Computed values

Compound; Case; Method; Remark; Result
atomic H adsorbed on GaN(10-10), with one F on each top Ga and one H on each top N; coverage of 1.01 nm⁻²; r2SCAN+rVV10; "a self-trapped state could be lower; the gap nearly closes, so it's sensitive to the cell and method"; closest bonding distance of adsorbate H to surface F 1.15 Å
InGaZnO₄ in the amorphous phase; "O atom (bonded to 2 In and 1 Ga; 3.20 Å from the defect) at an O vacancy holding one H (charge -1; as H on metal; the missing O was bonded to 2 Ga and 1 Zn; nearest metals Zn at 1.6 Å, Ga at 1.8 Å, Ga at 1.9 Å, Zn at 3.2 Å and In at 3.3 Å)"; LAK on r2SCAN geometries; "such values missed their lab check; a learned potential made the glass; it may ionize in a larger cell; metals trap two of the electrons, and in HSE06 such forms are almost never as stable as charge +1; the sign means little, as η is near 1"; oxygen-17 quadrupolar coupling C_Q 3.53 MHz
an isolated pair of neutral I and Bi atoms; lowest electronic state found, relative to the separate atoms; scalar-relativistic r2SCAN; "not checked against measurements; lacks spin-orbit coupling, which matters here"; "interatomic potential at 1.2 Å 168.8 eV; interatomic potential at 1.3 Å 113.5 eV; interatomic potential at 1.4 Å 77.34 eV; interatomic potential at 1.5 Å 52.96 eV; interatomic potential at 1.6 Å 36.15 eV; interatomic potential at 1.8 Å 16.03 eV"
otherwise clean Si(001)-2×1, with one P atom in the nearest like top site that isn't bonded to the site; "reaction PH2* → PH* + H* (decomposition of an adsorbed fragment; the group's H moves to a surface Si atom that is two bonds from its site, and its P atom bonds to a surface Si atom that is bonded to its site) at the two atoms of one dimer (Si-PH2 and Si-H), 2.36 nm² cell"; HSE06-D3(BJ)//r2SCAN+rVV10; "r2SCAN+rVV10 missed its lab check on barriers; a bare dimer is flat rather than buckled in some state; a structure isn't fully relaxed; its electronic state is in doubt"; "activation energy 1.01 eV; activation energy of the reverse reaction 1.17 eV"
cyclo[CH(O)CHCHCHCH] adsorbed on Rh(111) precovered with 9.9 O per nm²; lateral cell area: 1.01 nm²; rev-vdW-DF2; "the layer rearranges into a higher form than its reference, and a lower one may exist; the search may have missed a lower arrangement of the layer"; "net Bader charge of the adsorbate -0.18 e; adsorption-induced work function change -1.14 eV; highest harmonic vibrational frequency of the adsorbate 3127 cm⁻¹"
hydroxylated monoclinic ZrO2(-111), with 4.5 bridging OH per nm², carrying the product of O-H* + RuCp2 → O-Ru(C5H5)* + CpH; H2 adsorbed, slab cell with a surface area of 1.33 nm²; r2SCAN+rVV10; "not checked against measurements; the precursor's own reaction is doubtful"; ΔE_ads for the molecularly adsorbed state (negative = stable) -0.08 eV
amorphous HfO₂ with 6.7 OH per 100 Å² of surface; "reaction [C6H6N]* + Hf(MeCp)2Me2 → Me* + [C6H6N]Hf(MeCp)2Me (Hf(MeCp)2Me2 = dimethylbis(methylcyclopentadienyl)hafnium) at a full inhibitor layer of aniline (bound by aniline + OH* → C6H6N* + H2O; 4.2 per nm²), less one molecule per cell,, 1.19 nm² supercell, gas pressure 10 Pa"; transition-state theory on rev-vdW-DF2//r2SCAN+rVV10; "not checked against measurements; from a constrained structure, not a true saddle; one patch of a glass that a learned potential made; with estimated vibrations"; "Arrhenius Ea of the reaction from the adsorbed state at 250 °C 1.85 eV; lg(k/s⁻¹) for the reaction starting from the adsorbed state, 250 °C -6.6; base-10 logarithm of the reverse rate coefficient in s⁻¹ at 250 °C -2.3; log10 of the reaction probability at 250 °C -19.1"
HCl-modified H-Si(111) (originally one H on each top Si, 0.9 HCl/nm² added); recoil ejection of SiCl from the surface, SiCl group with 3 Si–Si bonds to the solid and its Si at 2.24 Å below the outermost atom, launched as a whole along the outward normal, 1.15 nm² surface cell, T = 0 K; r2SCAN+rVV10 on r2SCAN geometries; the same calculation in r2SCAN missed its lab check on differences between elements' cohesive energies; frozen-geometry removal energy E_rem of neutral SiCl 6.54 eV